[HSE06] LaNiO4 (No. 2), ε_[001] = -1%, uniaxial: highest spin magnetic moment among all atomic sites = 0.880 μB, energy difference ΔE with respect to the unstrained lattice = 0.561 meV atom⁻¹, uniaxial stress σ (positive in tension) = -1.297 GPa
[rVV10] VTe2 (No. 187): highest spin magnetic moment among all atomic sites = 1.030 μB